Computed values

formula  space group  system  theory  remark  result  measured
polar orthorhombic (Pca21) HfO2  -  (101) film at -3% biaxial strain  DFT (r2SCAN)  not checked against measurements  ⟨ε^S⟩, static relative permittivity 20.5; through-thickness static dielectric constant at fixed strain 22.3; average high-frequency dielectric constant ε∞ 4.73; static dielectric constant along the long a axis at fixed strain 18.6; εb at fixed strain (static) 20.4; static dielectric constant parallel to the polarization axis c at constant strain 22.4  -
hydroxylated α-Al2O3(0001), with 15.3 bridging OH per nm²  -  Cl atom (in AlCl; bonded to Al) of the adsorbed product of the step O-H* + O-AlMeCl* → (O)2AlCl* + CH4 (earlier: AlMe2Cl monomer binds at O-H and loses Me as CH4), coverage 0.73 per nm²  HSE06 ΔSCF on r2SCAN+rVV10 geometries  its lab check passed, but had no case like this; the product may have lower forms  Cl 2p3/2 XPS peak position on a binding-energy scale zeroed at the adsorbate-free surface's vacuum level and calibrated with one measured line 203.20 eV  -
H-covered Si(001)-2×1  -  reaction Si3H8(g) + H* → SiH3* + Si2H6(g) (exchange with a surface group; the molecule's Si atom gives one of its own H atoms to the leaving group, and takes the surface's) at a surface Ge atom next to Ge, 2.36 nm² cell  ωB97M-V//r2SCAN+rVV10  not checked against measurements  ΔE‡ (from the adsorbed state) 2.04 eV; TS energy vs. separated reactants 1.43 eV; barrier for the back reaction of the adsorbed products 2.18 eV; overall activation energy, largest rise from any state to a later one, with desorption included 2.04 eV  -
low-density a-InGaZnO₄ model with ρ = 5.53 g·cm⁻³  -  O atom (bonded to 3 In and 1 Ga at 1.89 to 2.26 Å), quenched structure 3, no defects  DFT (r2SCAN)  such values missed their lab check; a learned potential made the glass  ¹⁷O NMR quadrupolar coupling parameter C_Q 2.14 MHz; electric-field-gradient (EFG) asymmetry η 0.76  -
gas-phase dissociative ionization e⁻ + Zr(NEtMe)2 → Zr(NEtMe) + NEtMe⁺ (rearranged) + 2 e⁻  -  -  B2GP-PLYP-D3(BJ)//ωB97X-D3(BJ)  not checked against measurements; a ground state's spin is unsure  thermochemical onset at 0 K 9.07 eV  -
gas-phase unimolecular decomposition of the HfI₃ cation to HfI₂ + I⁺  -  -  ωB97M-V//ωB97X-D3(BJ)  not checked against measurements; includes a large, rough spin-orbit shift; spin-contaminated  ΔE_diss(0 K) 6.40 eV  -
OH-terminated α-cristobalite SiO₂(101) with 4.9 single Si-OH groups per nm²  -  band of the symmetric Si-H stretch of SiH2 bonded to I and O (one mode per cell) at the reacting site before the step O-SiH2I* + H2O → O-SiH2(OH)* + HI (earlier: SiH2I2 binds at O-H and loses I as HI), 1.6 nm² surface cell  r2SCAN+rVV10  -  average length of the bonds undergoing the stretching vibration 1.472 Å; Cartesian interatomic force constant along the bond 17.8 eV/Å²  -
zinc blende indium arsenide  No. 216  Ge-on-As substitution, N_defect = 1e20 cm^-3, charge state -1, free-carrier scattering omitted  r2SCAN + T-matrix and Boltzmann transport  this method missed its lab check on dopants that give free carriers; the defect's scattering is probably a little low; the change in the bonds probably reaches beyond the atoms calculated; the host's gap nearly or wholly closes in this functional  phonon thermal conductivity at room temperature with mean free paths limited to 20 nm by boundary scattering 3.17 W/(m K); phonon thermal conductivity at room temperature with mean free paths limited to 100 nm by boundary scattering 6.99 W/(m K); phonon thermal conductivity at room temperature with mean free paths limited to 1000 nm by boundary scattering 14.4 W/(m K)  -
4H-SiC  P63mc  Ni on Si's site, 4H polytype, charge 0, spin 1, on the hexagonal site of Si, about Cs symmetry, nucleus: Si with 4 C at 1.88 to 1.89 Å, 3.1 Å from the atom with the most spin, mean of 2 alike  hybrid DFT (HSE06)  the isotropic part lacks core polarization  ²⁹Si isotropic hf coupling (Axx + Ayy + Azz)/3 -6.47 MHz; axial spin-dipolar term b of the ²⁹Si A-tensor (A∥ = a_iso + 2b) -0.76 MHz  -
amorphous WO₃ with 4.1 OH/nm² (model of the native oxide on W)  -  reaction aniline → NHPh* + H* (by N-H scission), surface cell area 1.46 nm²  r2SCAN+rVV10  one patch of a glass that a learned potential made  d_H-O (new bond, product state) 0.97 Å; d_N-W (new bond, product state) 1.95 Å  -
gas-phase protolysis Si(CH3)3(N(CH3)2) + HCl → SiCl(CH3)3 + HN(CH3)2  -  -  CCSD(T)//ωB97X-D3(BJ)  the same calculation in ωB97M-V missed its lab check on activation energies  enthalpic barrier at 298 K from infinitely separated reactants along the singlet reaction path 12.0 kJ mol⁻¹  -
gaseous CF3CFICF2  -  -  ωB97M-V//ωB97X-D3(BJ)  not checked against measurements  adiabatic ionisation potential (AIP) 8.30 eV  -
amorphous indium gallium oxide with an atomic In:Ga ratio of 1:5  -  O atom (bonded to 3 Ga at 1.87 to 1.97 Å), quenched structure 1, no defects  LAK on r2SCAN geometries  such values missed their lab check; a learned potential made the glass  ¹⁷O NMR quadrupolar coupling parameter C_Q 5.38 MHz  -
Cu (copper)  No. 225  Ag on a lattice site  RPBE  the same calculation in PBEsol missed its lab check  trace of the relaxation volume tensor 6.6 Å3; strain derivative of the formation energy under tensile biaxial strain in the (111) plane -67 meV/%; slope of defect formation energy vs. axial tensile strain, uniaxial stress in the [100] direction -10 meV/%  -
decomposition of MoCl₅* to MoCl₄* + Cl* over silicon-terminated Mo₃Si(110) with preadsorbed iodine (5.2 atoms/nm²)  -  supercell area of 1.35 nm²  harmonic transition-state theory on rev-vdW-DF2  this method missed its lab check on clean surfaces' barriers; any barrier to entering the layer is left out; may be too fast, as any rise to the separated fragments isn't counted  log10 γ (reaction probability per gas-phase collision with the surface, no blocking by the layer, 300 °C) 0.0  -
threefold-coordinated Si with two O and one Si neighbours and an unpaired dangling bond, near the SiO₂/Si(001) interface (model 2)  -  0.9 Å into the amorphous SiO2 from interface 1, total charge 0, reaction: Si• + HF → Si-F + H  LC-ωPBE  one path at one site in one model; the released atom ends up bonded, not free; an end point may not be fully relaxed; not checked against measurements  ΔE(∞), reactants and products each at infinite separation -0.63 eV  -
bixbyite In2O3  Ia-3  F on O's site next to Mg on In's site, charge +1, spin 1/2, on the In site with 6 O at a mean 2.18 Å, about C1 symmetry, nucleus: In with 6 O at 2.14 to 2.19 Å, 2.19 Å from the atom with the most spin  hybrid DFT (HSE06)  the isotropic part lacks core polarization  indium-115 isotropic HFC constant -126 MHz; anisotropic ¹¹⁵In hyperfine interaction constant b (A∥ = a + 2b) -3.25 MHz  -
graphite(0001)  -  one impact of a neutral 14 eV Ar atom, incident at 45° from the normal, on a line that passes 1.47 Å from C at the top and 0.92 Å from C at the top, slab at 0 K, depths below the host's highest atom, negative above it  r2SCAN molecular dynamics  one trajectory, not a mean  nearest-neighbor distance of the projectile at t = 1.3 fs 3.48 Å; nearest-neighbor distance of the projectile at t = 9.2 fs 3.07 Å; nearest-neighbor distance of the projectile at t = 17.2 fs 2.71 Å; nearest-neighbor distance of the projectile at t = 25.4 fs 2.26 Å; nearest-neighbor distance of the projectile at t = 34.8 fs 2.02 Å; nearest-neighbor distance of the projectile at t = 46.1 fs 2.26 Å  -
rutile-type TiO₂ with 2 substitutional Sc on the Ti sublattice and 2 interstitial Li per 8-formula-unit cell  -  most stable of the configurations considered, sp. gr. C2, a ≤ b (ideal rutile axes), single domain at 0 K, cell fixed at its stress-free shape and volume  r2SCAN+rVV10 with PBEsol's Born charges and ε∞  this method missed its lab check; the cell is polar, so this may be a frozen ferroelectric's response; undoped rutile TiO2 comes out much too soft  secant permittivity along c between ±1 MV/cm 74.0; field-induced polarisation along c at 1 MV/cm, stiffer sense 5.70 μC cm⁻²; capacitive energy density on charging to 1 MV/cm along +c or −c, whichever is dielectrically stiffer 2.79 J/cm³; field-induced polarisation along c at 1 MV/cm, softer sense 7.23 μC cm⁻²; electrostatic energy density stored under a field of 1 MV/cm applied in the softer sense of the c axis 3.79 J/cm³  -
HCOOH* → HCOO* + H* on Ru(0001)  -  -  RPBE//rev-vdW-DF2  -  Ea from the adsorbed reactant 0.39 eV; ETS relative to the gas-phase reactant 0.20 eV  -
oxygen vacancy with incorporated sulfur near the interface between amorphous HfO₂ and the amorphous In₃GaZn₂O₈ beneath it  -  0.5 Å deep in a-In₃GaZn₂O₈, measured from interface 1  hybrid DFT (HSE06)  one site in one model  net spin magnetic moment in charge state +2 0.00 μB; minimum bond length at the S atom (S–O bond), charge state +2 1.679 Å; IAO charge on the sulfur atom (q = +2) 0.00 e  -
tetragonal (P42/nmc) phase of Hf₀.₅Zr₀.₅O₂ doped with Y on 6.25% of cation sites, with 1.56% of the O sites vacant for charge compensation  -  film constrained in plane to the (001) net of the polar phase, biaxially strained by +2%, own lowest-energy orientation, alloy modeled by one Hf₁₅Zr₁₅Y₂O₆₃ SQS  r2SCAN+rVV10  the tetragonal cell is distorted, and is tetragonal only on average  effective coordination number of Y 6.7; average bond length of Y 2.271 Å; effective coordination number of Hf 6.3; average bond length of Hf 2.115 Å; effective coordination number of Zr 6.4; average bond length of Zr 2.129 Å  -
wz-AlN:Mg,Zr with 8.33% Mg and 8.33% Zr as percentages of all cation sites  -  (0001) film, in-plane biaxial strain +1%, a single quasi-random Al₄₀Mg₄Zr₄N₄₈ configuration  r2SCAN+rVV10  -  volume per cation site 22.10 Å3; axial ratio c/a 1.549; mean internal coordinate u 0.3901; mean in-plane stress (tensile positive) 3.9 GPa  -
perovskite cell of 8 CaTiO₃ units with 7 of its titanium atoms replaced by tin  -  single SQS, zero stress, space group P1̄  DD-PBE0 on r2SCAN+rVV10 geometries  not checked against measurements  theoretical VBM–CBM gap 5.1 eV  -
WOBr2 adsorbed on W(110)  -  -  optB88-vdW//rev-vdW-DF2  the same calculation in rev-vdW-DF2 missed its lab check; some starts fell apart, so it may be short-lived  energy of adsorption (negative = exothermic) -5.24 eV; energy of formation from W(s), HBr(g), H₂O(g) and H₂(g) -4.12 eV  -
short-circuited TiN(111)/wz-Al₀.₆₇Sc₀.₃₃N(0001)/TiN(111) heterostructure with each electrode terminated by its N plane  -  rock-salt TiN strained to fit a film 8 cation layers thick, ordered alloy with the less common cation in zigzag chains, sharp interfaces, single domain, polarized toward the interface in question  r2SCAN+rVV10  not checked against measurements; the electrode is strained by up to 5.6%  surface density of contacts between the film's Al and the electrode's N 3.6 per nm²; shortest Al(film)–N(electrode) distance 1.97 Å; mean contact distance between the film's aluminum and the electrode's nitrogen atoms 1.97 Å; surface density of contacts between the film's Sc and the electrode's N 10.9 per nm²; shortest Sc(film)–N(electrode) distance 2.37 Å; mean contact distance between the film's scandium and the electrode's nitrogen atoms 2.39 Å  -
HF on β-Si₃N₄(0001) with surface coverages of 6.0 OH/nm² and 6.0 NH/nm²  -  non-dissociative adsorption, θ = 0.67 nm⁻²  r2SCAN+rVV10  the surface is metastable, as it has a lower form  F-H(ads)···O hydrogen bond length (shortest, H···O) 1.58 Å; largest change in F-H bond length on adsorption 0.043 Å  -
gaseous AlMeBr2  -  name: dibromo(methyl)aluminium  B2GP-PLYP-D3(BJ)//ωB97X-D3(BJ)  not checked against measurements  adiabatic electron affinity 0.94 eV; vertical photodetachment energy of the anion 2.04 eV  -
near-interface dangling-bond defect on a Si atom bonded to three C atoms, in SiO₂ on the polar (0001)/(000-1) surfaces of 4H-SiC  -  0.8 Å into the 4H-SiC from interface 1, the Si face, (0001), of 4H-SiC against SiO2, total charge 0, reaction: Si-H + HCl → Si-Cl + H2  hybrid DFT (HSE06)  one path at one site in one model; not checked against measurements  Ea,fwd 1.55 eV; Ea,rev 1.28 eV; reaction energy ΔEr (EFS − EIS) 0.27 eV  -
amorphous In-Ga-Zn oxide (In:Ga:Zn = 1:1:2)  -  Ga atom (bonded to 5 O; 3.56 Å from the defect) at interstitial H (charge -1; as H on metal; nearest metals Ga at 1.6 Å, Zn at 2.1 Å, Zn at 3.0 Å, In at 3.2 Å and Zn at 3.3 Å)  DFT (r2SCAN)  not checked against measurements; a learned potential made the glass; usually not the lowest form at this charge; includes a lasting rearrangement of the glass; without the cell's charged background, about 0.2 eV higher per unit of positive charge; with the core hole its sign may differ  Ga 1s XPS binding energy shift (initial-state approximation) referenced to the mean of all Ga sites in the defect-free film 0.04 eV; initial-state contribution to the Ga 1s binding energy shift, referenced to the same atom with no defect present 0.25 eV  -
diamond cubic Si  Fd-3m  interstitial Ir, net spin 0 μB at charge +1 and 1 μB at charge 0  DD-r2SCAN  the spin is unsure  ε(1+/0) − Ev 0.25 eV; Ec − ε(1+/0) 0.90 eV  Si (Fd-3m): defect level below the conduction band = 0.16 eV (for Ir, donor, interstitial, tentative assignment)
Al(Me-amd)(CH3) adsorbed on Al-terminated θ-CuAl2(001) precovered with 8.2 N per nm²  -  1.46 nm² cell, Me-amd: N,N'-dimethylacetamidinate  r2SCAN+rVV10//rev-vdW-DF2  the same calculation in rev-vdW-DF2 missed its lab check on clean surfaces; the surface itself rearranges; the search may have missed a lower arrangement of the layer; may include a further rebuilding of the surface  energy of formation from Al(s), CH₄(g), NH₃(g) and H₂(g) 1.82 eV  -